DFT results

DFT (r2SCAN) run on BrHOSr (space group C2/m), (010) surface plane, slab thickness = 6.4 Å finished: computed smallest direct gap = 4.659 eV